Simulation summary

CrFePt2 (Pmmn) / PBEsol (remark: doubtful) / net magnetic moment: 0.26 μB per atom
V3CoN2 (P6_3/mmc, no. 194) / PBEsol / net magnetic moment: 0.13 μB per atom
NbMnAs (P-62m) / PBEsol+SOC (remark: not the ground state; doubtful: the cell's symmetry or starting geometry may have kept it from a lower structure) / net magnetic moment: 0.47 μB per atom
HfMoSn2Se8 (C2/m, no. 12) / r²SCAN+rVV10 / net magnetic moment: 0.16 μB per atom
CoPt12Li3 (P4/mmm, no. 123) / r2SCAN / net magnetic moment: 0.18 μB per atom
BaCoSe2O8 (R-3), spins 120° spiral / B1WC / net magnetic moment: 0.00 μB per atom
Sc5Co4Ga (P4/mmm, no. 123) / vdW-DF2 / net magnetic moment: 0.13 μB per atom
AcCuF6 (R-3m, no. 166) / TASK (remark: not the ground state) / net magnetic moment: 0.25 μB per atom
CoAg4Al3 (Pm, no. 6), keeping the CoAg4Cu3 lattice / r2SCAN / net magnetic moment: 0.00 μB per atom
Fe3CoPdMn (P3m1), at 5 GPa / HSE06 / net magnetic moment: 2.51 μB per atom
Mn3Pt4Cu (P4/mmm, no. 123) / r2SCAN (remark: not the ground state; doubtful: it relaxed to a cell whose proportions differ from the given one's by over 8%) / net magnetic moment: 1.72 μB per atom
Pu3Sn (P4mm, no. 99), (100) biaxial strain, ε = +1.5% / PBEsol / net magnetic moment: 0.00 μB per atom
DyCu3B2 (P6/mmm, no. 191) / HSE06 / net magnetic moment: 0.86 μB per atom
Gd3Al5O12 (Ia-3d) / mTASK / net magnetic moment: 1.05 μB per atom
RuNi3Cu4 (Cmm2), +2.25% shear strain between [010] and [100] / r2SCAN / net magnetic moment: 0.35 μB per atom
Sc2NiGaO6 (R3, no. 146), keeping the Sc2NiAlO6 lattice / PBEsol / net magnetic moment: 0.10 μB per atom
YbFe2Ge2 (I4/mmm), spins alternating (001) planes / r²SCAN+rVV10 / net magnetic moment: 0.00 μB per atom
Cr2SSe2 (R-3m, no. 166) / rev-vdW-DF2 / net magnetic moment: 1.20 μB per atom
Ta5Mn4Co (P4/mmm) / PBEsol (remark: doubtful) / net magnetic moment: 0.15 μB per atom
TaCo2 (Fd-3m) / r2SCAN / net magnetic moment: 1.04 μB per atom
TiVO4 (Pmc2_1, no. 26) / r²SCAN+rVV10 / net magnetic moment: 0.17 μB per atom
Ni3Co3Ga2 (Pmmm, no. 47), (001) biaxial strain, ε = +3.6% / optB88-vdW / net magnetic moment: 0.59 μB per atom
Li3GdSb2 (P-3m1, no. 164), keeping the Li3AcSb2 lattice / HSE06 / net magnetic moment: 1.17 μB per atom
FePd6Au (P4/mmm), on the lattice of FePd6Ni / PBEsol / net magnetic moment: 0.58 μB per atom